DD-RSH-CAM gives Ti on Zn's site in MgZn3Se4 in P-43m (an ordered alloy) (remark: this method missed its lab check on levels) a zero-phonon line for hole capture in charge state 0 of 1.77 eV, a relaxation energy for hole capture in charge state 0 of 0.39 eV, a mean energy of the phonons coupled to hole capture by a centre of charge 0 of 27 meV, a lower bound to the Huang-Rhys S factor for hole capture at a centre in charge state 0 of 14.6, a classical hole capture barrier (q = 0) of 1.20 eV and a peak photon energy emitted if hole capture by the 0 charge state is radiative of 1.38 eV.

hybrid DFT (HSE06) gives a Ca-for-Mo substitution in 2H-molybdenum diselenide in P63/mmc a zero-phonon line for hole capture in charge state -2 of 0.96 eV, a relaxation energy for hole capture in charge state -2 of 0.03 eV, a peak photon energy emitted if hole capture by the -2 charge state is radiative of 0.94 eV and a spectral width of the emission at T = 300 K (h⁺ capture, initial q = -2) of 0.09 eV.

DD-RSH-CAM predicts that a Rh-for-B substitution in c-boron nitride has a zero-phonon line for hole capture in charge state -1 of 3.66 eV, a relaxation energy for hole capture in charge state -1 of 0.39 eV, a mean energy of the phonons coupled to hole capture by a centre of charge -1 of 155 meV, a lower bound to the Huang-Rhys S factor for hole capture at a centre in charge state -1 of 2.5, a classical hole capture barrier (q = -1) of 6.80 eV and a peak photon energy emitted if hole capture by the -1 charge state is radiative of 3.27 eV.

DD-RSH-CAM predicts that a Be-for-W substitution in tungsten(VI) oxide in P21/c (remark: the carriers may be the host's own; a charge may not be stable) has a zero-phonon line (ZPL) for electron capture at q = +2 of 3.06 eV, a reorganization energy for electron capture by the q = +2 defect of 1.34 eV, an average vibrational quantum for electron capture by a centre of charge +2 of 85 meV, a Huang–Rhys factor S (lower bound, electron capture, q = +2) of 15.8, a classical ΔEb for nonradiative electron capture at charge +2 of 0.55 eV and a PL band maximum ħω_max for radiative capture of a CBM electron in charge state +2 of 1.72 eV.

r2SCAN with HSE06 band edges gives Ir on Li's site in ferroelectric LiNbO3 in R3c (remark: a charge may not be stable) a zero-phonon line (ZPL) for electron capture at q = +3 of 2.80 eV, a reorganization energy for electron capture by the q = +3 defect of 0.76 eV, an average vibrational quantum for electron capture by a centre of charge +3 of 70 meV, a Huang–Rhys factor S (lower bound, electron capture, q = +3) of 10.9, a classical ΔEb for nonradiative electron capture at charge +3 of 1.36 eV and a full width at half maximum of the emission band at 300 K for electron capture at charge +3 of 0.58 eV.

hybrid DFT (HSE06) gives a C-for-In substitution in ordered In0.25Al0.75As in P-43m (an ordered alloy) (remark: this method missed its lab check on levels) a zero-phonon line for hole capture in charge state 0 of 1.43 eV, a relaxation energy for hole capture in charge state 0 of 0.21 eV, a mean energy of the phonons coupled to hole capture by a centre of charge 0 of 32 meV, a lower bound to the Huang-Rhys S factor for hole capture at a centre in charge state 0 of 6.6, a classical hole capture barrier (q = 0) of 1.77 eV and a peak photon energy emitted if hole capture by the 0 charge state is radiative of 1.22 eV.

hybrid DFT (HSE06) gives a W-for-Al substitution in ordered AlSb0.125As0.875 in F-43m (an ordered alloy, on the 16e site with 3 As + 1 Sb neighbours at a mean 2.49 Å) a zero-phonon line for hole capture in charge state 0 of 1.17 eV, a relaxation energy for hole capture in charge state 0 of 0.20 eV, a mean energy of the phonons coupled to hole capture by a centre of charge 0 of 28 meV, a lower bound to the Huang-Rhys S factor for hole capture at a centre in charge state 0 of 7.1, a classical hole capture barrier (q = 0) of 1.16 eV and a peak photon energy emitted if hole capture by the 0 charge state is radiative of 0.97 eV.

hybrid DFT (HSE06) gives a C-for-Mg substitution in ordered Mg0.125Zn0.875Se in F-43m (an ordered alloy) a zero-phonon line (ZPL) for electron capture at q = +2 of 1.51 eV, a reorganization energy for electron capture by the q = +2 defect of 0.74 eV, an average vibrational quantum for electron capture by a centre of charge +2 of 18 meV, a Huang–Rhys factor S (lower bound, electron capture, q = +2) of 40.9, a classical ΔEb for nonradiative electron capture at charge +2 of 0.20 eV and a PL band maximum ħω_max for radiative capture of a CBM electron in charge state +2 of 0.77 eV.

hybrid DFT (HSE06) predicts that interstitial Cr in MgZnSe2 in P-4m2 (an ordered alloy) (remark: a lower state may be missing; this method missed its lab check on levels) has a zero-phonon line (ZPL) for electron capture at q = +2 of 2.05 eV, a reorganization energy for electron capture by the q = +2 defect of 0.71 eV, a PL band maximum ħω_max for radiative capture of a CBM electron in charge state +2 of 1.34 eV and a full width at half maximum of the emission band at 300 K for electron capture at charge +2 of 0.46 eV.

r2SCAN with HSE06 band edges + a polaron self-interaction correction gives a K-for-Zn substitution in ordered ZnSe0.25S0.75 in P-43m (an ordered alloy) (remark: this method missed its lab check on levels) a zero-phonon line (ZPL) for electron capture at q = 0 of 2.25 eV, a reorganization energy for electron capture by the q = 0 defect of 0.41 eV, an average vibrational quantum for electron capture by a centre of charge 0 of 22 meV, a Huang–Rhys factor S (lower bound, electron capture, q = 0) of 18.8, a classical ΔEb for nonradiative electron capture at charge 0 of 2.04 eV and a full width at half maximum of the emission band at 300 K for electron capture at charge 0 of 0.35 eV.

hybrid DFT (HSE06) gives a Mn-for-Al substitution in ordered Ga0.75Al0.25P in P-43m (an ordered alloy) (remark: this method missed its lab check on levels) a zero-phonon line (ZPL) for electron capture at q = 0 of 1.86 eV, a reorganization energy for electron capture by the q = 0 defect of 0.21 eV, an average vibrational quantum for electron capture by a centre of charge 0 of 32 meV, a Huang–Rhys factor S (lower bound, electron capture, q = 0) of 6.7, a classical ΔEb for nonradiative electron capture at charge 0 of 3.19 eV and a PL band maximum ħω_max for radiative capture of a CBM electron in charge state 0 of 1.65 eV.

hybrid DFT (HSE06) gives Ba on Al's site in zinc-blende AlP in F-43m (remark: not checked against measurements) a zero-phonon line for hole capture in charge state -1 of 1.29 eV, a relaxation energy for hole capture in charge state -1 of 0.31 eV, a mean energy of the phonons coupled to hole capture by a centre of charge -1 of 33 meV, a lower bound to the Huang-Rhys S factor for hole capture at a centre in charge state -1 of 9.2, a classical hole capture barrier (q = -1) of 0.79 eV and a peak photon energy emitted if hole capture by the -1 charge state is radiative of 0.99 eV.